DFT results

amorphous InGaZnO4 (cooled at 270 K/ps), O atom (bonded to 3 In; 3.15 Å from the defect) at an O vacancy (charge +2; the missing O was bonded to 1 In, 1 Ga and 1 Zn; nearest metals In at 1.9 Å, Zn at 2.0 Å, Ga at 2.5 Å, Ga at 3.1 Å and Ga at 3.3 Å) | HSE06 on r2SCAN geometries (remark: such values missed their lab check; a learned potential made the glass) | quadrupole coupling C_Q of ¹⁷O: 3.98 MHz